Simulation summary

[LDA on r2SCAN+rVV10 geometries] 6-cation-layer rutile (P42/mnm) SnO₂(110) slab in vacuum, (2×1) surface supercell, unpassivated, 2 Ga_Sn + 1 V_O per 43 Å², dopants in the top cation layer (remark: the same calculation in r2SCAN+rVV10 missed its lab check): ΔE_seg(Ga) relative to the middle of the film, < 0 if favorable = -0.484 eV per Ga